Simulation summary

When Ge<sub>Nb</sub> in 2H-NbS<sub>2</sub> [P6<sub>3</sub>/mmc, no. 194] (1 in 8) is calculated with HSE06+D3(BJ), the ΔE<sub>sub</sub> is 4.65 eV.